Task: estimate the PBE0-D3(BJ)/SMD//B3LYP-D4 result for the cleavage of the Zn–O bond of the Zn(OH)(H$_2$O)$_2$–OGa(OH)$_2$(H$_2$O) cluster by HCl in aqueous solution (model of In, Ga, Zn or Sn oxide, e.g. IGZO or ITO) (3 further explicit waters, etchant at 1 mol/L, its parts already together, a path on which the metal first binds the new group) (remark: this method missed its lab check; includes the metal's uptake of water; the metal may hold too few waters; forms with a further bridge, which can be much lower, were left out).
Answer: ΔG(separated reactants → reactant complex) at 25 °C -60.1 kJ/mol, ΔG‡(TS1) vs. separated reactants (Zn–Cl formation, 25 °C) -48.7 kJ/mol, Gibbs free energy of the intermediate (bond intact, new non-water ligand on the metal) relative to the separated reactants at 25 °C -81.5 kJ/mol, ΔG$_{TS2}$ relative to the free reactants (Zn-O breaking, T = 25 °C) -49.7 kJ/mol and relative free energy of the product complex (PC) at 25 °C, with the sum of the isolated reactants set to zero -71.9 kJ/mol